Computed values

| compound | space group | system | theory | result | experimental value |
|---|---|---|---|---|---|
| Ga2VO4 | Imma | (011) surface | DFT (r2SCAN) | surface formation energy 0.82 J m-2 | - |
| La3InO6 | Cmc21 | - | hybrid DFT (HSE06) | calculated smallest direct band-gap energy Eg,dir 4.41 eV; calculated Eg^SOC 4.25 eV | - |
| (211)-oriented KB6 surface | Pm-3m, cubic | - | DFT (r2SCAN) | electron work function 3.89 eV | - |
| CaSiF6 | Fm-3m, cubic | - | r²SCAN+U, scaled to measurement | Eem(Mn²⁺) from r²SCAN+U 2.51 eV | - |
| (231)-oriented Pd4Nb5P4 surface | I4/m, tetragonal | - | DFT (r2SCAN) | electron work function 4.44 eV | - |
| GaCa2GeN | P21/m, monoclinic | temperature: 300 | Boltzmann equation in PET-MAD, on a structure that the potential relaxed and DFT didn't | MLIP-BTE ⟨κ_lat⟩ at 300 K 3.11 W m⁻¹ K⁻¹; lattice thermal conductivity along the most conductive direction at 300 K from the Boltzmann transport equation with a machine-learned potential 4.05 W m⁻¹ K⁻¹; κL along the lowest-κ direction at 300 K (MLIP, BTE) 1.90 W m⁻¹ K⁻¹; lattice thermal conductivity anisotropy ratio κ_max/κ_min at 300 K (BTE, machine-learned potential) 2.13; mean phonon thermal conductivity κph at 300 K for isotopically pure material (Boltzmann transport, machine-learned force field) 3.15 W m⁻¹ K⁻¹; average phonon linewidth-to-frequency ratio at 300 K from the Boltzmann transport equation with a machine-learned interatomic potential 2.41 % | - |
| LaCu3 | P63/mmc | (10-10) surface | the study of adsorption in HSE06 (starting from r²SCAN's structures) | HSE06 ΔE_ads(H) -0.49 eV | - |
| Sn2O3 | P21/c | - | hybrid DFT (HSE06) | calculated band gap Eg 2.59 eV | - |
| Cd | Fm-3m | (111) surface | r²SCAN+rVV10 | electron work function 4.03 eV | Cd (P63/mmc): work function 4.1 eV (value at 0 K) |
| GdCo2Si2 | I4/mmm | (001) surface | DFT (r2SCAN) | surface formation energy 1.77 J m-2 | - |
| (010)-oriented V2Sc2O7 surface | C2/m, monoclinic | on: cation | r²SCAN+U | adsorption energy of NH3 at a cation site -1.46 eV | - |
| Ti5Zn4PbO16 | Cm, monoclinic | - | r²SCANh | E_f -2.49 eV/atom | - |